First-principles data

| crystal | symmetry | system | method | remark | formation energy per atom [eV/atom] |
|---|---|---|---|---|---|
| Cd2Ag4Ge2SeSTe6 | Pm, #6 | - | vdW-DF-cx | doubtful: it includes the strain energy of another functional's geometry | -0.1 |
| BiAsSe3 | R3m, #160 | ultrathin sheet, 1L nanosheet | vdW-DF-C09 | - | -0.2 |
| Ni2PdPtSi3Ge | Pm, #6 | - | DFT-LDA | doubtful: it includes the strain energy of another functional's geometry | -0.6 |
| PdNiPt10 | Cm, #8 | - | r2SCAN meta-GGA | doubtful | 0.0 |